We ran r2SCAN on YInOSe$_{2}$ in P4/nmm, tetragonal (remark: doubtful) and found that its CBM effective mass is 0.23 m0.
When K$_{2}$GaF$_{5}$ in P4/mmm, tetragonal is calculated with r²SCAN+D3(BJ)-ATM, the CBM effective mass is 0.59 m0.
We ran r2SCAN on BaSr3CaO5 in Cm (remark: doubtful) and found that its CBM effective mass is 0.54 m0.
We ran r2SCAN on BaAuSi$_{2}$P$_{3}$ in P2$_{1}$/m, monoclinic and found that its CBM effective mass is 0.49 m0.
When LiInS2 in I4/mcm is calculated with AM05, the CBM effective mass is 0.27 m0.
When AlAsO$_{4}$ in I4$_{1}$/amd, tetragonal is calculated with MS0, the CBM effective mass is 0.32 m0.
We ran LDA on Cd2Zn3S2Se3 in Imm2 and found that its CBM effective mass is 0.08 m0.
When TaNiGa in F-43m, cubic is calculated with TPSS (remark: doubtful: the gap is so narrow that the bands may be inverted), the CBM effective mass is 0.18 m0.
When Sc$_{2}$O$_{2}$S in P-3m1, trigonal is calculated with LDA, the CBM effective mass is 0.81 m0.
We ran r2SCAN on Cd$_{3}$Mn$_{2}$SeTe$_{4}$ in I-4m2, tetragonal (remark: not the ground state) and found that its CBM effective mass is 0.09 m0.
We ran PBEsol on PdTl$_{2}$Cl$_{6}$ in Fm-3m, cubic and found that its CBM effective mass is 0.56 m0.
When ordered LiTa$_{0.5}$Nb$_{2.5}$O$_{8}$ in P1, triclinic is calculated with r2SCAN, the CBM effective mass is 1.53 m0.
When K$_{2}$SnWO$_{6}$ in Fm-3m, cubic is calculated with r2SCAN (remark: doubtful), the CBM effective mass is 1.88 m0.
We ran r2SCAN on RbBaBi in P4/nmm and found that its CBM effective mass is 0.24 m0.
When Ag2CuTaTe4 in P-42m is calculated with PBEsol, the CBM effective mass is 0.95 m0.
When ordered Ba$_{0.5}$Sr$_{0.5}$ZrO$_{3}$ in I-42m, tetragonal is calculated with r²SCAN+D3(BJ)-ATM, the CBM effective mass is 0.71 m0.